Simulation summary

formula	space group	system	theory	result
triclinic Mg₄TiN₄	P-1, #2	N self-interstitial	r2SCAN with HSE06 band edges	PL band maximum ħω_max for radiative capture of a CBM electron in charge state +1 0.76 eV
Li2O	Fm-3m	interstitial O	r2SCAN with HSE06 band edges	PL peak position for radiative hole capture by the -1 charge state 0.90 eV; emission FWHM at 300 K for hole capture in charge state -1 0.87 eV